Computed values

Crystal  Space group  System  Theory  Remark  Result
beta-Ga2O3  C2/m  Tc on Ga's site, charge +3, spin 1/2, on the Ga site with 4 O at a mean 1.84 Å, about Cs symmetry, nucleus: Ga with 4 O at 1.81 to 1.97 Å, 3.16 Å from the atom with the most spin, mean of 2 alike  DD-PBE0 on HSE06 geometries  -  nuclear quadrupole coupling constant (NQCC) of gallium-69 54.8 MHz; net unpaired spin inside the atomic Voronoi polyhedron 0.006 electrons
molybdenum  Im$\bar{3}$m, cubic  ordered alloy formed by replacing 1 out of every 16 Mo atoms with Zr, uncharged Mo$_{15}$Zr ordered cell, symmetry Pm-3m, pulled along [100] under uniaxial stress  RPBE  -  true stress at 12.5% tensile strain 24.9 GPa; true stress at 15% tensile strain 24.3 GPa
short-circuited Pt(110)/Hf$_{0.5}$Zr$_{0.5}$O$_2$(001)/Pt(110) capacitor with a monoclinic (P21/c) film  -  8 cation planes thick, ordered alloy, clamped to the polar phase's lattice, twofold axis a along the polar phase's long axis, fcc Pt strained to fit the film, abrupt single-domain model  r2SCAN+rVV10  the same calculation in HSE06 missed its lab check; the electrode is strained by up to 5.7%; an electrode reconstructed  electron barrier height averaged over both interfaces 1.96 eV; mean VBO of the two electrode interfaces (E$_F$ − E$_V$) 2.39 eV
wurtzite InN  P63mc  C on N's site, neutral, 1 unpaired electron, 1e20 defects/cm³  HSE06 (partly with r2SCAN force constants) + T-matrix and Boltzmann transport  the same calculation in r2SCAN missed its lab check; leaves out scattering by the defect's spin or reorientation; rough, as its electronic state depends on the k-points  average inverse relaxation time for phonon-defect scattering at 0.5 THz 0.32 ns⁻¹; average inverse relaxation time for phonon-defect scattering at 1 THz 6.9 ns⁻¹; average inverse relaxation time for phonon-defect scattering at 1.5 THz 53 ns⁻¹; average inverse relaxation time for phonon-defect scattering at 2 THz 99 ns⁻¹; average inverse relaxation time for phonon-defect scattering at 3 THz 41 ns⁻¹; average inverse relaxation time for phonon-defect scattering at 4 THz 27 ns⁻¹